Crystal  Symmetry  Functional  Average volume per atom [Å3/atom]
KMg4Bi3  R-3m  LDA  30.7